Computed values

a-Al2O3 with a surface OH coverage of 7.2 per nm², dicarbonyl(methylcyclopentadienyl)(nitrosyl)molybdenum adsorbed on a full inhibitor layer of acetic acid (bound by AcOH + OH* → C2H3O2* + H2O; 5.4 per nm²), cell footprint 1.11 nm² by r²SCAN+rVV10 (remark: one patch of a glass that a learned potential made; the reference layer relaxed to a lower form; the slab has a lower form) => closest approach of the molecule's O to any surface Al atom 3.07 Å, z(Mo, precursor) − z(top heavy atom, undisturbed layer) 1.7 Å, net charge of the adsorbed molecule by Bader charge analysis -0.02 e